We ran LDA on Cd-site Re in cadmium diarsenide (CdAs2) in I4122, No. 98 (1 in 8) (remark: doubtful: it includes the strain energy of another functional's geometry) and found that its substitution energy is 3.36 eV.
When Al-site Zn in MoSi2-type AlCr2 (1 in 9) is calculated with r2SCAN, the substitution energy is 0.92 eV.
When Ga-site Pb in GaAgFr2F6 in Fm-3m, No. 225 (1 in 4) is calculated with r2SCAN+rVV10 (remark: doubtful: it includes the strain energy of another functional's geometry), the substitution energy is 3.07 eV.
We ran HSE06 on Se-site Te in alpha-BiSeO3Cl (1 in 4) (remark: doubtful: two programs disagree under PBEsol) and found that its substitution energy is -0.55 eV.